compound; symmetry; case; method; remark; result
ScZnIn; P63mc; (11-20) face, 6.7 Å film; r2SCAN meta-GGA; -; DOS near EF (about ±0.2 eV) 0.794 states/eV per atom
Ti4TaV3C4; R3m; Zr_Ti center (site 2 of 2), 1 in 8; HSEsol; -; DOS near EF (about ±0.4 eV) 0.499 states/eV per atom
ZrRh5Si; P4/mmm; Ag substituting for Rh (11-fold site), 1 in 20; HSE06 hybrid DFT; doubtful: it includes the strain energy of another functional's geometry; substitution energy 1.14 eV
KMnSbI6; P312; (11-20) surface, 3.8 Å film; PBEsol+DMFT; -; "maximum PM-phase persistent d-shell moment 4.858 μ_B; max. instantaneous d moment 4.872 μ_B"
In2GeTe; I-42d; (110) surface, 9.0 Å film; HISS; -; computed Eg^dir 1.538 eV
wurtzite ZnS; P63mc; Pt_Zn center, 1 in 18; DFT (PBEsol); -; substitution energy 3.16 eV
stannite Cu2ZnGeS4; -; Co_Cu center, 1 in 10; r2SCAN meta-GGA; -; "net spin magnetic moment per cell 2 μ_B; largest single-site spin moment (m_max) 1.814 μ_B"
Ba2Cu3O5; Immm; (010) face, 7.9 Å film; HISS; -; vacuum work function 4.32 eV
celestine (SrSO4); Pnma; (001) face, 10.3 Å film; HSE06 hybrid DFT; -; ionization potential (IP) 8.14 eV
Ir2InO6; P-31m; (11-20) face, 10.2 Å film; DFT (PBEsol); doubtful: the cells may differ in a second way, such as a distortion that only some of them made, so their differences needn't come from the stated change; specific surface energy 1.39 J m⁻²
PtS2Cl2; C2/m; sheet, 1 layer; SevenNet-l3i5+D3(BJ) (machine-learned potential); -; formation energy per atom -0.46 eV atom⁻¹
Ni2HfGe2; P4/nmm; -; DFT (PBEsol); -; formation energy per atom -0.55 eV atom⁻¹
K2SrThS4; P2/m; -; B3PW91; -; "computed largest energy gap near the Fermi level 3.687 eV; computed energy gap between occupied and unoccupied states 3.687 eV"
BaZn2AlSn; I4mm; Ga_Al center, 1 in 5; MACE-MPA-0 (machine-learned potential); -; substitution energy -0.33 eV
Y2TeSe; R3m; Cl_Se center, 1 in 7; PET-OMAD-S (machine-learned potential); -; substitution energy 0.95 eV
LaRu2Sb2; I4/mmm; (101) face, 4.1 Å film; r2SCAN meta-GGA; -; DOS near EF (about ±0.2 eV) 1.041 states/eV per atom